When gaseous ZnH(OSiMe3) (name: hydrido(trimethylsiloxo)zinc) is calculated with G0W0@ωB97X-D3(BJ)//ωB97X-D3(BJ) (remark: not checked against measurements), the binding energy of occupied level 8, counted from the highest, with levels of like energy grouped is 14.3 eV, the binding energy of occupied level 9, counted from the highest, with levels of like energy grouped is 14.4 eV, the binding energy of occupied level 10, counted from the highest, with levels of like energy grouped is 15.5 eV, the binding energy of occupied level 11, counted from the highest, with levels of like energy grouped is 17.7 eV, the binding energy of occupied level 12, counted from the highest, with levels of like energy grouped is 18.1 eV and the binding energy of occupied level 13, counted from the highest, with levels of like energy grouped is 21.9 eV. We ran G0W0@ωB97X-D3(BJ)//ωB97X-D3(BJ) on gaseous Zn(CF3)2 (name: bis(trifluoromethyl)zinc) (remark: not checked against measurements) and found that its binding energy of occupied level 8, counted from the highest, with levels of like energy grouped is 19.2 eV, its binding energy of occupied level 9, counted from the highest, with levels of like energy grouped is 19.2 eV, its binding energy of occupied level 10, counted from the highest, with levels of like energy grouped is 19.9 eV, its binding energy of occupied level 11, counted from the highest, with levels of like energy grouped is 20.1 eV, its binding energy of occupied level 12, counted from the highest, with levels of like energy grouped is 20.1 eV and its binding energy of occupied level 13, counted from the highest, with levels of like energy grouped is 23.3 eV.